rev-vdW-DF2 predicts that the reaction Ru(CH3C(CH2)CC(CH2)CH3)* → Ru* + CH3C(CH2)CC(CH2)CH3* on Ru(10-11) (remark: this method missed its lab check; only an estimate, as no saddle converged) has an activation barrier from the adsorbed reactant of 0.63 eV. optB88-vdW//rev-vdW-DF2 predicts that dissociation of adsorbed cyclo[CCHCH(O)CHCH] into cyclo[CCCH(O)CHCH]* and H* on Mo(321) (remark: the same calculation in rev-vdW-DF2 missed its lab check) has an activation barrier from the adsorbed reactant of 0.37 eV. rev-vdW-DF2 predicts that the reaction HCl* → Cl* + H* on Si-terminated C54-TiSi2(111) precovered with 7.3 Cl per nm² (simulation cell of 1.36 nm² in the surface plane) (remark: this method missed its lab check on clean surfaces' barriers; the surface itself rearranges; the layer rearranges into a lower form than its reference; the layer has a lower arrangement that the search missed; counts from the reactant's rearranged layer; the top may be too high, as its layer is in a higher form than the reactant's; may include a further rebuilding of the surface) has an activation barrier from the adsorbed reactant of 0.27 eV. RPBE//rev-vdW-DF2 predicts that the reaction HCl* → Cl* + H* on Ni/Si-terminated NiSi(111) precovered with 2.6 Si per nm² (simulation cell of 1.16 nm² in the surface plane) has an activation barrier from the adsorbed reactant of 0.25 eV, a reverse activation barrier from the separately adsorbed products of 1.54 eV, an energy of the transition state relative to the gas-phase reactant of 0.28 eV and an energy of the transition state less that on the clean surface, both relative to the gas of 0.10 eV. rev-vdW-DF2 predicts that the surface reaction RhH(PF3)3_ads → Rh(PF3)3_ads + H_ads on single-crystal Rh(111) (remark: this method missed its lab check) has an activation barrier from the adsorbed reactant of 0.00 eV. rev-vdW-DF2 predicts that the reaction Ir(acac)3* → Ir(CH3C(O)CC(CH3)O)(acac)2* + H* on Ir(111) precovered with 1.2 acac per nm² (1.61 nm² cell, acac: acetylacetonate) (remark: this method missed its lab check on clean surfaces' barriers) has an activation barrier from the adsorbed reactant of 0.30 eV and an energy of the transition state less that on the clean surface, both relative to the gas of 0.34 eV. rev-vdW-DF2 predicts that the reaction AlH(N(CH3)2)2* → AlH(N(CH3)2)* + N(CH3)2* on Al-terminated Al3Ta(110) (remark: this method missed its lab check) has an activation barrier from the adsorbed reactant of 1.05 eV and an energy of the transition state relative to the gas-phase reactant of -1.99 eV. optB88-vdW//rev-vdW-DF2 gives the reaction SiCl3CH2CHCH2* → CH2CHCH2* + SiCl3* on Si-terminated CoSi2(111) (remark: the same calculation in rev-vdW-DF2 missed its lab check) an activation barrier from the adsorbed reactant of 1.44 eV and an energy of the transition state relative to the gas-phase reactant of 0.73 eV. rev-vdW-DF2 gives the dissociation of Si2Cl6* into SiCl2SiCl3* and Cl* on Si-terminated hexagonal MoSi2(10-11) (remark: this method missed its lab check) an activation barrier from the adsorbed reactant of 0.65 eV and an energy of the transition state relative to the gas-phase reactant of 0.09 eV.